| Crystal | Symmetry | Case | Method | Result |
|---|---|---|---|---|
| AlZn2CuSe4 | I-4, no. 82 | - | r²SCAN | mass per unit volume 5.03 g/cm^3; formation energy ΔE_cp relative to the most competing phases 2 meV per atom; cohesive energy per atom 3.37 eV per atom |
| ErCu4Ag | F-43m | (110) surface | r2SCAN+rVV10 | surface energy σ 1.94 J m⁻² |